At the LAK on r2SCAN geometries level, an O atom (bonded to 1 In, 1 Ga and 1 Zn; 3.35 Å from the defect) at an O vacancy holding one H (charge +1; as H on metal; the missing O was bonded to 2 In, 1 Ga and 1 Zn; nearest metals Ga at 1.8 Å, In at 2.2 Å, In at 2.6 Å, Zn at 3.6 Å and Zn at 3.7 Å) in amorphous InGaZnO4 of low density (5.53 g/cm³) (remark: such values missed their lab check; a learned potential made the glass; includes a lasting rearrangement of the glass) shows a quadrupole coupling C_Q of ¹⁷O of -4.49 MHz.
At the r2SCAN+rVV10 level, wurtzite Al0.67Sc0.33N with Ti on 12.5% of the cation sites and compensating vacancies on 4.17% of the cation sites (stress-free, one quasi-random Al24Sc16Ti6N48 cell) shows an effective coordination number of N of 3.7 and a mean bond length of N of 1.956 Å.
According to hybrid DFT (HSE06), C on O's site next to Ge on Si's site in α-quartz SiO2 (P3221) (charge -1, spin 1/2, about C1 symmetry, nucleus: C with 1 Si at 1.76 Å and 1 Ge at 1.82 Å, part of the defect and with the most spin) has an isotropic ¹³C hyperfine coupling a of 57.4 MHz, an axial ¹³C hyperfine coupling b (A∥ = a + 2b) of 66.0 MHz, a net spin on the atom (in its Voronoi cell) of 0.818 electrons, a net s spin on the atom (in its PAW sphere) of 0.021 electrons and a net p spin on the atom (in its PAW sphere) of 0.366 electrons.
At the RPBE on r2SCAN geometries level, Pb on Rh's site at the coherent twin boundary on (111) in Rh (Fm-3m) (remark: not checked against measurements) shows a segregation energy (on the site nearest the fault plane, negative if bound) of -0.034 eV and a segregation energy (on the lowest site near the fault, negative if bound) of -0.033 eV.
According to DFT-LDA, polar Pca2₁ orthorhombic ZrO2 ((101) film, -2% biaxial strain, single domain, axis 1 = long axis, axis 3 ∥ P (fluorite reference)) (remark: not checked against measurements) has an elastic constant C44 of 93 GPa, an elastic constant C55 of 103 GPa and an elastic constant C66 of 143 GPa.
At the DFT (r2SCAN) level, an O atom (neighbours In at 2.15 Å (which has 4 O), In at 2.17 Å (5 O), In at 2.23 Å (4 O); 4.99 Å from the defect) with the most spin in its sphere at an O vacancy (charge +1; the missing O was bonded to 2 In and 2 Zn; nearest metals Zn at 2.1 Å, Zn at 2.2 Å, In at 2.3 Å, In at 2.6 Å and Zn at 3.3 Å) in amorphous In-Zn oxide (In:Zn = 1:2) (remark: not checked against measurements; a learned potential made the glass; it may ionize in a larger cell; this form is never the stable one in HSE06) shows an isotropic ¹⁷O hyperfine coupling of -117 MHz, a principal ¹⁷O hyperfine value (smallest in size) of -92.0 MHz, a principal ¹⁷O hyperfine value (middle in size) of -92.0 MHz and a principal ¹⁷O hyperfine value (largest in size) of -168 MHz.
According to r2SCAN+rVV10//rev-vdW-DF2, an adlayer of tmeda on Si-terminated CoSi2(111) (1.49 nm² cell, tmeda: tetramethylethylenediamine) (remark: not checked against measurements; lies above a mixture of thinner and denser layers in rev-vdW-DF2) has a mean adsorption energy per adsorbate (negative if bound) (2.0 per nm²) of -1.43 eV.
At the r2SCAN+rVV10 level, magnesium-doped TiO2 anatase with interstitial hydrogen (1 Mg in place of Ti and 2 H_int in 8 formula units) (lowest in energy of the arrangements tried, cell shape and volume relaxed, space group P1) (remark: not checked against measurements) shows a share of O in the valence band edge of 0.97 and a share of Ti in the conduction band edge of 0.98.